rev-vdW-DF2 gives Ca6BiO6 (I4/mmm) an energy of formation of -2.8 eV/atom. r²SCAN predicts that In$_2$AsSe (P4/mmm) has an energy of formation of -0.4 eV/atom. r²SCAN gives LaC2 (Immm) an energy of formation of -0.4 eV/atom. In the lab, LaC2 (I4/mmm) shows a formation enthalpy of -17 kcal/mol, or -0.246 eV/atom (298 K). r2SCAN+rVV10 gives TlP (P212121) an energy of formation of 0.0 eV/atom.